In2Al3P3Sb2 (#160) by r2SCAN → computed E_g^dir 0.223 eV
MgCd5Te6 (#156) by r2SCAN → computed E_g^dir 1.386 eV